With SCAN, we obtain for Sn$_2$TeSe$_4$S$_2$ (space group C2, monoclinic) (remark: doubtful: it includes the strain energy of another functional's geometry) a mixing energy relative to Sn$_2$TeS$_6$ and Sn$_2$TeSe$_6$ in the P$\bar{3}$1m structure of 2.766 meV per atom. With HSE06, we obtain for RaCd$_2$P$_2$ (space group P$\bar{3}$m1, trigonal) a volume of 27 Å³ per atom. With optPBE-vdW, we obtain for HfZr3N4 (space group Pmmm) an E$_{form}$ of -1.9 eV per atom. Calculations on InGa$_3$P$_3$As (space group R3m, rhombohedral) (-1% biaxial strain in the (0001) plane) with HSE06 yield a volume of 22 Å³ per atom. With MS-B86bl, we obtain for Ti$_2$PtSi$_2$ (space group P4/mbm, tetragonal) a calculated band gap of 0.0 eV. Calculations on MgCu$_2$In$_2$S$_5$ (space group Cm, monoclinic) with r²SCAN yield an E$_{form}$ of -0.8 eV per atom. With MS1, we obtain for Cs$_2$ZrCl$_6$ (space group P$\bar{3}$m1, trigonal) (remark: doubtful) an electron effective mass m* of 3.09 mₑ. Calculations on Nb$_3$Mo (space group Immm, orthorhombic) with HSE03 (remark: without LO-TO splitting) yield a highest phonon wavenumber at q = 0 (without LO–TO splitting) of 241 cm⁻¹. With HSE06+D3(BJ), we obtain for NaNCO (space group Cmcm, orthorhombic) a lowest q = 0 optical phonon frequency ν$_{opt}$ (minus sign if imaginary) of 97.17 cm⁻¹. Calculations on InB$_3$N$_3$P (space group R3m, rhombohedral) with LDA (remark: doubtful) yield an electron effective mass m* of 0.49 mₑ. Calculations on CuPd2Sn (space group Fm-3m) with HISS+SOC yield a volume of 15 Å³ per atom. Calculations on RbKBaSrI$_6$ (space group R3, rhombohedral) with MACE-MPA-0 (machine-learned potential) yield a volume of 53 Å³ per atom. With PBEsol, we obtain for MgHgZn$_2$S$_4$ (space group R3m, rhombohedral) (remark: without LO-TO splitting) a highest phonon wavenumber at q = 0 (without LO–TO splitting) of 376 cm⁻¹. With PBEsol, we obtain for LaAuO$_3$ (space group Ama2, orthorhombic) a mean high-frequency relative permittivity of 5.735 and a mean long-wavelength refractive index of 2.395. Calculations on Ca$_3$SiO (space group Imma, orthorhombic) with BEEF-vdW (remark: without LO-TO splitting) yield a highest phonon wavenumber at q = 0 (without LO–TO splitting) of 369 cm⁻¹. Calculations on SnSi$_2$ (space group Imma, orthorhombic) (-0.75% biaxial strain in the (001) plane) with GFN1-xTB (tight binding) yield a strain energy E$_s$ of 0.836 meV per atom and a ⟨σ$_∥$⟩ (tension positive) of -0.647 GPa.